DFT results

When Sr incorporated on the Hf sublattice next to Ba incorporated on the Hf sublattice in monoclinic hafnia is calculated with r2SCAN (remark: the host may rearrange around Ba_Hf(0)), the binding energy (Ba$_{\mathrm{Hf}}^{×}$ + Sr$_{\mathrm{Hf}}$′′ -> (Ba$_{\mathrm{Hf}}$–Sr$_{\mathrm{Hf}}$)′′, positive if bound) is 0.83 eV.